DFT results

1. Ti_Mo+V_S defect complex in free-standing 2H-MoS2 single layer: dielectric-dependent range-separated hybrid r²SCAN favoured charge state q for EF in the middle of the gap -1 e, most positive thermodynamically stable charge 1 e, most negative stable charge state -2 e